{"formula": "intermetallic MnRhNiAl", "sg": "Pmmm, #47", "xc": "rMS-RPBEl", "remark": "doubtful: it includes the strain energy of another functional's geometry", "formation energy from the elements [eV/atom]": -0.61}
{"formula": "Cu2Zn3Ga3", "sg": "R32", "xc": "HSE", "formation energy from the elements [eV/atom]": -0.02}
{"formula": "potassium zinc arsenide (KZn4As3)", "sg": "P4/mmm, #123", "xc": "optPBE-vdW", "formation energy from the elements [eV/atom]": -0.30}
{"formula": "indium scandium aluminum oxide (InSc2AlO5)", "sg": "P3m1, #156", "xc": "RPA@r2SCAN", "formation energy from the elements [eV/atom]": -2.93}
{"formula": "intermetallic Ba4Sn", "sg": "I4/m, #87", "xc": "GGA-PBEsol", "formation energy from the elements [eV/atom]": -0.33}
{"formula": "intermetallic NbRuCoTi", "sg": "F-43m, #216", "xc": "PET-OMat-S (machine-learned potential)", "remark": "not the ground state", "formation energy from the elements [eV/atom]": -0.31}
{"formula": "As4Te3", "sg": "R-3m, #166", "xc": "r2SCAN+D3(BJ)", "formation energy from the elements [eV/atom]": 0.04}
{"formula": "InB2N2Sb", "sg": "P3m1, #156", "xc": "RPA@r2SCAN", "formation energy from the elements [eV/atom]": 0.44}
{"formula": "yttrium scandium aluminum nitride (YSc2Al2N5)", "sg": "I4/mmm, #139", "xc": "GGA-PBEsol", "formation energy from the elements [eV/atom]": -1.51}
{"formula": "Ba2CuFeO3S", "sg": "P4/nmm, #129", "xc": "GGA-PBEsol", "formation energy from the elements [eV/atom]": -1.85}
{"formula": "TlSnSbBr6", "sg": "P312, #149", "xc": "PET-OMAD-S (machine-learned potential)", "formation energy from the elements [eV/atom]": -0.82}
{"formula": "iron cobalt silicide (FeCoSi)", "sg": "P63/mmc, #194", "xc": "TM", "remark": "doubtful: it includes the strain energy of another functional's geometry", "formation energy from the elements [eV/atom]": -0.44}